formula; system; theory; remark; ⟨d(Si–P)⟩ (defect Si, 2 neighbors, 64-site cell, 1 k-point) [Å]; mean P–P distance (defect P to 3 neighbours, 64-site cell, 1 k-point) [Å]; total magnetic moment (spin contribution) [Bohr magnetons]
indium phosphide (InP); defect pair of Si substituting for In and a P-on-In antisite, Cs geometry, charge q = +1; r²SCAN; "the defect has a further local mode, which wasn't calculated; further local modes may be missing"; 2.253; 2.290; 0